First-principles data

Q: What does MACE-MPA-0 (machine-learned potential) give for Ca3Pd in Pnma?
A: The ΔH_f is -0.45 eV atom⁻¹.

Q: What does r²SCAN+rVV10 give for MgVO3 in Cmcm?
A: The ΔH_f is -2.83 eV atom⁻¹.

Task: estimate the r²SCAN+SOC result for Hf2Ta2V3C7 in R-3m (remark: doubtful: it includes the strain energy of another functional's geometry).
Answer: ΔH_f -0.73 eV atom⁻¹

Q: What does PET-MAD-S 1.6 (machine-learned potential) give for monoclinic AsCuLiRb in P21/m, #11?
A: The ΔH_f is -0.51 eV atom⁻¹.

Task: estimate the r²SCAN result for LaPtPdIn in P63mc.
Answer: ΔH_f -0.96 eV atom⁻¹

Task: estimate the r²SCAN+D4 result for AgIn2SbTe2 in Cmc21 (remark: doubtful: it includes the strain energy of another functional's geometry).
Answer: ΔH_f -0.23 eV atom⁻¹

Q: What does r²SCAN+SOC give for Sc2RuBi in P4/mmm?
A: The ΔH_f is -0.58 eV atom⁻¹.

Task: estimate the AM05 result for monoclinic Cd2Rb2SSe2 in C2/m, #12 (remark: doubtful: it includes the strain energy of another functional's geometry).
Answer: ΔH_f -0.95 eV atom⁻¹

Task: estimate the BEEF-vdW result for monoclinic Fe2Ni3Pt4 in C2/m, #12 (remark: doubtful: it includes the strain energy of another functional's geometry).
Answer: ΔH_f -0.14 eV atom⁻¹

Q: What does r²SCAN give for monoclinic GeLi4S6Si in Cm, #8?
A: The ΔH_f is -1.12 eV atom⁻¹.

Task: estimate the r²SCAN result for orthorhombic CoNi3Si4Yb2 in C222, #21 (remark: doubtful).
Answer: ΔH_f -0.73 eV atom⁻¹

Q: What does GGA-PBEsol give for tetragonal Al4Cu3Mn in P4/mmm, #123?
A: The ΔH_f is -0.21 eV atom⁻¹.